Simulation summary

r2SCAN+D4 run on (HF)2(ClF3) (Cm) finished: ρ = 2.10 g/cc, energy relative to competing phases = 38 meV/atom
r2SCAN+rVV10 run on hexagonal CdCsCl3 finished: ρ = 4.04 g/cc, energy relative to competing phases = -13 meV/atom, cohesive energy Ec = 3.07 eV atom⁻¹ [expt.: density 3.96 g/cm³ (single crystal, measured density)]
r2SCAN+rVV10 run on Tl4I6O6 (P-1) finished: ρ = 6.67 g/cc, energy relative to competing phases = 41 meV/atom, cohesive energy Ec = 2.73 eV atom⁻¹
DFT (r2SCAN) run on Al4Co2Li (P4/mmm) finished: ρ = 4.13 g/cc, cohesive energy Ec = 3.90 eV atom⁻¹, density of states at the Fermi level = 0.491 per eV per atom
DFT (r2SCAN) run on SrBeSiO4 (I-4) finished: ρ = 3.58 g/cc, energy relative to competing phases = 3 meV/atom, cohesive energy Ec = 6.27 eV atom⁻¹
DFT (r2SCAN) run on PtPdS2 (P42/m) finished: ρ = 8.79 g/cc, energy relative to competing phases = 15 meV/atom, cohesive energy Ec = 4.41 eV atom⁻¹
DFT (r2SCAN) run on Cu4NaAs2 (R-3m) finished: ρ = 6.26 g/cc, energy relative to competing phases = 2 meV/atom, cohesive energy Ec = 3.39 eV atom⁻¹, density of states at the Fermi level = 0.28 per eV per atom
r2SCAN+rVV10 run on ordered In0.5Ga0.5S (Cm) finished: ρ = 4.31 g/cc, energy relative to competing phases = 62 meV/atom, cohesive energy Ec = 3.64 eV atom⁻¹
DFT (r2SCAN) run on ScCdLiF6 (P-31c) finished: ρ = 4.20 g/cc, energy relative to competing phases = 32 meV/atom, cohesive energy Ec = 4.73 eV atom⁻¹
r2SCAN+rVV10 run on ZnK4PF3 (P63/mmc) finished: ρ = 2.80 g/cc, energy relative to competing phases = 19 meV/atom, cohesive energy Ec = 3.44 eV atom⁻¹
DFT (r2SCAN) run on AlCr3Si5 (C2) finished: ρ = 5.01 g/cc, energy relative to competing phases = 31 meV/atom, cohesive energy Ec = 4.38 eV atom⁻¹, density of states at the Fermi level = 0.26 per eV per atom
r2SCAN+rVV10 run on Na2PoTe (Cmcm) finished: ρ = 4.74 g/cc, cohesive energy Ec = 2.50 eV atom⁻¹
DFT (r2SCAN) run on CuYbAs (P63/mmc) finished: ρ = 9.06 g/cc, energy relative to competing phases = -17 meV/atom, cohesive energy Ec = 3.89 eV atom⁻¹, density of states at the Fermi level = 0.29 per eV per atom
r2SCAN+rVV10 run on AlNa2BS4 (C2) finished: ρ = 2.29 g/cc, cohesive energy Ec = 4.19 eV atom⁻¹
DFT (r2SCAN) run on Rh4Tc (R-3m) finished: ρ = 12.26 g/cc, energy relative to competing phases = 74 meV/atom, cohesive energy Ec = 5.65 eV atom⁻¹, density of states at the Fermi level = 1.11 per eV per atom
DFT (PBEsol) run on Ti2NaN3 (Imm2) finished: ρ = 4.03 g/cc
DFT (r2SCAN) run on ordered Na0.2Li0.8 (R-3m) finished: ρ = 0.69 g/cc, energy relative to competing phases = 35 meV/atom, cohesive energy Ec = 1.44 eV atom⁻¹, density of states at the Fermi level = 0.45 per eV per atom
DFT (r2SCAN) run on CrZnO4 (Cmcm) finished: ρ = 4.21 g/cc, energy relative to competing phases = -51 meV/atom, cohesive energy Ec = 4.49 eV atom⁻¹
rev-vdW-DF2 run on BiSb2TeBr (R3m) finished: ρ = 6.43 g/cc, energy relative to competing phases = 36 meV/atom
DFT (r2SCAN) run on Os2LaSi2 (I4/mmm) finished: ρ = 10.64 g/cc, energy relative to competing phases = -114 meV/atom, cohesive energy Ec = 6.66 eV atom⁻¹, density of states at the Fermi level = 0.42 per eV per atom
DFT (r2SCAN) run on Ni2Y3 (R-3) finished: ρ = 5.66 g/cc, energy relative to competing phases = 29 meV/atom, cohesive energy Ec = 4.61 eV atom⁻¹, density of states at the Fermi level = 1.07 per eV per atom [expt.: Ni2Y3 (P41212): density 5.52 g/cm³ (X-ray density, X-ray diffraction)]
r2SCAN+rVV10 run on K3BC2N2 (I4/mmm) finished: ρ = 2.09 g/cc, energy relative to competing phases = 344 meV/atom, cohesive energy Ec = 4.48 eV atom⁻¹
vdW-DF3-opt2 run on ZrTeI (Pmmn) finished: ρ = 6.22 g/cc, density of states at the Fermi level = 0.495 per eV per atom
r2SCAN+rVV10 run on Sb2SiP2O12Te (P21/m) finished: ρ = 4.57 g/cc, energy relative to competing phases = 64 meV/atom, cohesive energy Ec = 5.02 eV atom⁻¹
DFT (r2SCAN) run on GaLiKCsF6 (F-43m) finished: ρ = 4.25 g/cc, energy relative to competing phases = 55 meV/atom, cohesive energy Ec = 4.17 eV atom⁻¹
r2SCAN+rVV10 run on InPS4 (Pc) finished: ρ = 3.18 g/cc, energy relative to competing phases = 15 meV/atom, cohesive energy Ec = 3.56 eV atom⁻¹ [expt.: InPS4 (tetragonal, I-4): density 3.177 g/cm³ (calculated from X-ray cell)]
DFT (r2SCAN) run on AlMoHf (Cmcm) finished: ρ = 9.51 g/cc, energy relative to competing phases = 1 meV/atom, cohesive energy Ec = 5.55 eV atom⁻¹, density of states at the Fermi level = 0.61 per eV per atom
r2SCAN+rVV10 run on Ga2SrI4 (I4/mmm) finished: ρ = 4.42 g/cc, cohesive energy Ec = 2.94 eV atom⁻¹
r2SCAN+D4 run on AuICl2 (P3121) finished: ρ = 4.78 g/cc
r2SCAN+rVV10 run on CdBaTe2 (P21/c) finished: ρ = 5.54 g/cc, cohesive energy Ec = 3.39 eV atom⁻¹
r2SCAN+D4 run on Ge2As2Te (Cmc21) finished: ρ = 5.36 g/cc
r2SCAN+rVV10 run on SiTeS (Cc) finished: ρ = 3.73 g/cc, energy relative to competing phases = 48 meV/atom, cohesive energy Ec = 3.84 eV atom⁻¹